Within DFT (PBE), the (11-20) face of BP [R-3m] (slab thickness = 8.1 Å) is found to have a mean nearest-neighbor separation of 1.818 Å, a distance between the top and bottom atomic planes of the slab of 6.783 Å and a smallest interatomic separation of 1.657 Å.

The (010) surface of HfVSi4 [Amm2] (7.1 Å film) was studied in DFT (PBE), where its mean nearest-neighbor separation equals 2.481 Å, its distance between the top and bottom atomic planes of the slab equals 6.040 Å and its smallest interatomic separation equals 2.364 Å.

Within DFT (PBEsol), the (111) surface of cubic SrF2 [Fm-3m] (16.6 Å film) is found to have a mean nearest-neighbor separation of 2.486 Å, a distance between the top and bottom atomic planes of the slab of 14.95 Å and a smallest interatomic separation of 2.476 Å.

Within DFT (PBEsol), the (001) face of β-ZrSi (slab thickness = 13.1 Å) is found to have a mean nearest-neighbor separation of 2.563 Å, a distance between the top and bottom atomic planes of the slab of 11.40 Å and a smallest interatomic separation of 2.418 Å.